DFT results

## HfO2 (Pca21), F on O's site next to La on Hf's site, charge -1, spin 1/2, on the O site with 3 Hf at a mean 2.10 Å, about C1 symmetry, nucleus: F with 2 Hf at 2.15 to 2.17 Å and 1 La at 2.47 Å, part of the defect, 2.15 Å from the atom with the most spin
r²SCAN on HSE06 geometries results
remark: this charge is never the stable one; the electron may be partly the host's own; in a test radical the isotropic part was over 25% off the all-electron value
isotropic ¹⁹F hyperfine coupling a: 1.95 MHz
axial ¹⁹F hyperfine coupling b (A∥ = a + 2b): 3.44 MHz